Calculated properties

| compound | space group | case | functional | remark | result | lab value |
|---|---|---|---|---|---|---|
| IrAl3 | C2/m | - | DFT-PBE | - | DOS within ~0.2 eV of EF 0.310 states/eV per atom | - |
| CoAl2 | Cmmm | - | WC | - | DOS within ~0.2 eV of EF 0.424 states/eV per atom | - |
| NaCdO2 | R-3m, #166 | - | LAK | - | DOS within ~0.2 eV of EF 1.347 states/eV per atom; average band velocity magnitude at EF 1.149 10⁵ m/s | - |
| CuMoN2 | P63/mmc, #194 | - | DFT-PBEsol | doubtful | DOS within ~0.2 eV of EF 0.664 states/eV per atom | - |
| FeAs | P63/mmc, #194 | - | DFT-PBEsol | not the ground state | DOS within ~0.2 eV of EF 0.889 states/eV per atom; average band velocity magnitude at EF 3.301 10⁵ m/s; spin polarization around the Fermi energy -33.27 %; highest spin magnetic moment among all atomic sites 0.893 Bohr magnetons | FeAs (MnP type): ordered moment 0.5 μB (for Fe, helical magnetic structure) |
| VPtTe4 | P2/m, #10 | (001) in-plane biaxial strain of +2%, no out-of-plane cell relaxation | DFT (LDA) | - | DOS within ~0.2 eV of EF 0.704 states/eV per atom; spin polarization around the Fermi energy 55.47 %; highest spin magnetic moment among all atomic sites 1.639 Bohr magnetons | - |
| Fe2Co2Ni3 | I4mm, #107 | - | DFT-PBEsol | - | DOS within ~0.2 eV of EF 1.002 states/eV per atom; spin polarization around the Fermi energy -66.15 %; highest spin magnetic moment among all atomic sites 2.603 Bohr magnetons | - |
| Cu2Pt | R32 | - | optB86b-vdW | - | DOS within ~0.2 eV of EF 0.508 states/eV per atom | - |
| TiNbN2 | P4/mmm, #123 | +1% [100] uniaxial strain | rVV10 | - | DOS within ~0.2 eV of EF 0.500 states/eV per atom; average band velocity magnitude at EF 7.344 10⁵ m/s; σ (uniaxial, tension positive) 2.664 GPa | - |
| Mo2AuGa | P4/mmm, #123 | - | revPBE | - | DOS within ~0.2 eV of EF 0.653 states/eV per atom; average band velocity magnitude at EF 3.923 10⁵ m/s | - |
| Li2CdPb | Fm-3m, #225 | in the Li2MgPb lattice | revPBE | - | DOS within ~0.2 eV of EF 0.348 states/eV per atom; average band velocity magnitude at EF 10.41 10⁵ m/s | - |
| SnMoSSe3 | P3m1, #156 | - | rev-vdW-DF2 | - | DOS within ~0.2 eV of EF 0.354 states/eV per atom | - |
| IrCoNiSi6 | P3m1, #156 | at 4.5 GPa | DFT-PBE | - | DOS within ~0.2 eV of EF 0.237 states/eV per atom | - |
| IrPt2NiSi4 | Pm, #6 | (100) in-plane biaxial strain of +1.5% | DFT-PBE | - | DOS within ~0.2 eV of EF 0.258 states/eV per atom | - |
| WNiGe | P4/nmm, #129 | - | TPSS | - | DOS within ~0.2 eV of EF 0.367 states/eV per atom | - |
| CoNiO2 | R-3m, #166 | (0001) in-plane biaxial strain of -2.4% | DFT-PBE | - | DOS within ~0.2 eV of EF 0.560 states/eV per atom; average band velocity magnitude at EF 1.515 10⁵ m/s; spin polarization around the Fermi energy -99.81 %; highest spin magnetic moment among all atomic sites 2.353 Bohr magnetons; strain energy 6.784 meV per atom; average in-plane stress (tensile positive) -5.078 GPa | - |